First-principles data

According to r²SCAN, an interstitial N atom (N_i) in Al3Lu [Pm-3m, No. 221] (remark: not checked against measurements) has a formation energy relative to the most stable N site in the extreme Al-rich limit, where a native defect has zero formation energy of 0.37 eV, a formation energy relative to the most stable N site in the extreme Lu-rich limit, where a native defect has zero formation energy of 0.01 eV and a formation energy relative to the most stable N site, at the midpoint of the chemical potential range of 0.00 eV.